Simulation summary

chalcopyrite zinc silicon diarsenide, temperature: 300 / DFT (PBEsol) / lattice thermal conductivity along the most conductive direction at room temperature from the Boltzmann transport equation with PBEsol: 20.16 W m-1 K-1 / average κL at room temperature without isotope scattering (PBEsol, phonon BTE): 19.92 W m-1 K-1 / relative contribution of four-phonon processes to the scattering of heat-carrying modes at room temperature, from the Boltzmann transport equation with the PBEsol functional: 12.1 % / phonon mean free path at 50% cumulative lattice thermal conductivity at room temperature (BTE, PBEsol): 280.2 nm / lattice thermal conductivity along the a axis at room temperature from the Boltzmann transport equation with the PBEsol functional: 20.16 W m-1 K-1 / lattice thermal conductivity along the b axis at room temperature from the Boltzmann transport equation with PBEsol: 20.16 W m-1 K-1; vs experiment: thermal conductivity 14 W/(m K) (298 K)
Y8As4S3 in C2/m, No. 12 / linear response in r2SCAN / electron-phonon interaction constant λ: 0.36
CdSc2Se4 in Fd-3m / r2SCAN meta-GGA / magnetization M: 0.00 Bohr magnetons per atom
copper zinc aluminum telluride (CuZn2AlTe4) in I-42m, No. 121 / r2SCAN's bands fitted to HSE06's (with spin-orbit coupling) / E_CBM − E_VBM of the bands used (HSE06+SOC): 1.93 eV